Computed values

Calculations on a C–vacancy defect pair (C_Al–V_O) in sapphire (aluminium oxide) (net spin 0 μB at charge +1 and 1 μB at charge 0, in a metastable form at charge 0) with DFT-HSE06 (remark: one charge is never the lowest (negative U); such energies were too low in their lab check) yield a vertical emission energy if radiative (electron capture at charge +1) of 1.75 eV, a vertical photoionization energy (electron release from charge 0) of 4.98 eV, a vertical emission energy if radiative (hole capture at charge 0) of 3.14 eV and a vertical photoionization energy (hole release from charge +1) of 6.37 eV.